First-principles data

- In2IBr in P-1: rVV10 calculated band gap 0.00 eV